Computed values

Experimentally, AgGaSe2 (I-42d) has a formation enthalpy of -239.4 kJ/mol (298 K, EMF). HSE06+D3 predicts that AgGaSe₂ (space group P-4m2) has a formation energy of -0.50 eV atom⁻¹.
r2SCAN+U gives Li4Fe5Ti2O12 (space group P21) a formation energy of -2.20 eV atom⁻¹.
r2SCAN+rVV10 gives LaY₃O₆ (space group Ia-3) a formation energy of -3.85 eV atom⁻¹.
r2SCAN gives TcCo₂Ga₄ (space group R-3m) a formation energy of -0.14 eV atom⁻¹.
PBEsol gives Y₂NiGaSn₅ (space group Amm2) a formation energy of -0.52 eV atom⁻¹.
r2SCAN+rVV10 gives sulvanite Cu₃NbSe₄ a formation energy of -0.58 eV atom⁻¹.
r2SCAN predicts that PdSi₆₄ (space group P-43m) has a formation energy of 0.01 eV atom⁻¹.
When CdSe (P63mc) is measured, the formation enthalpy is -145.62 kJ/mol. r2SCAN gives rock-salt CdSe a formation energy of -0.66 eV atom⁻¹.
r2SCAN gives Hf₄InN₂ (space group Cmcm) a formation energy of -1.13 eV atom⁻¹.
r2SCAN+rVV10 gives LaInO₃ (space group Ibca) a formation energy of -2.69 eV atom⁻¹.
r2SCAN predicts that Tb4FeGa6Ge6 (space group Im-3m) has a formation energy of -0.49 eV atom⁻¹.
r2SCAN+U+rVV10 predicts that BaMnTeO₆ (space group P312) has a formation energy of -2.04 eV atom⁻¹.
r2SCAN predicts that BiMn₂O₆ (space group P-31m) has a formation energy of -1.74 eV atom⁻¹.
r2SCAN gives HfMnGe (space group P-62m) a formation energy of -0.64 eV atom⁻¹.
r2SCAN predicts that Sc2Mg3Ru (space group P4/mmm) has a formation energy of -0.29 eV atom⁻¹.
r2SCAN predicts that LuNiP (space group P6₃/mmc) has a formation energy of -1.29 eV atom⁻¹.
r2SCAN gives MnP-type RhAs a formation energy of -0.52 eV atom⁻¹.
HSE06+D3 predicts that ordered GaSe₀.₇₅S₀.₂₅ (space group P6₃mc) has a formation energy of -0.69 eV atom⁻¹.
r2SCAN predicts that NbBO₄ (space group I-4) has a formation energy of -2.64 eV atom⁻¹.
B3LYP gives MgZn15O16 (space group Cm) a formation energy of -1.75 eV atom⁻¹.
r2SCAN gives K₃TaTe₂Se₂ (space group Pnma) a formation energy of -1.17 eV atom⁻¹.
r2SCAN predicts that Nb4ZnC3 (space group P63/mmc) has a formation energy of -0.58 eV atom⁻¹.
PBE0 gives MgBeTe2 (space group I-42d) a formation energy of -0.74 eV atom⁻¹.
HSEsol predicts that Cu₇CdIn₈Te₁₆ (space group I-4) has a formation energy of -0.37 eV atom⁻¹.
r2SCAN predicts that ordered SrCd₀.₅Zn₀.₅S₂ (space group I-42m) has a formation energy of -1.42 eV atom⁻¹.
r2SCAN gives Y₁₀OsAl₃ (space group P6₃/mmc) a formation energy of -0.29 eV atom⁻¹.
r2SCAN+rVV10 predicts that RaCa3Ti4O12 (space group I4mm) has a formation energy of -3.42 eV atom⁻¹.
r2SCAN predicts that Na2ZrGeO5 (space group P21/c) has a formation energy of -2.54 eV atom⁻¹.
HSE06 predicts that Ag₂InBSe₄ (space group I-4) has a formation energy of -0.35 eV atom⁻¹.
r2SCAN gives Ba₃In(BO₃)₃ (space group R-3) a formation energy of -2.83 eV atom⁻¹.
r2SCAN predicts that BaGeN (space group P4/nmm) has a formation energy of -0.59 eV atom⁻¹.
r2SCAN gives half-Heusler MnPdSb a formation energy of -0.48 eV atom⁻¹.